Calculated properties

When ZnSe (F-43m) with Sb on 6.25% of the Se sites (1.4×10²¹ cm⁻³) (periodic array of neutral dopants, at the undoped r2SCAN lattice, no spin-orbit coupling) is calculated with HSE06 on r2SCAN geometries (remark: not checked against measurements; its carriers are neither clearly free nor bound; the valence band edge is ill-defined), the theoretical mean energy of the minority-spin Sb p level in the gap (above the valence band edge) is 0.42 eV, the theoretical bottom of the minority-spin Sb p level in the gap (above the valence band edge) is 0.23 eV, the theoretical top of the minority-spin Sb p level in the gap (above the valence band edge) is 0.57 eV, the filling of the minority-spin Sb p level in the gap is 68 % and the share on Sb of the minority-spin Sb p level in the gap is 42 %.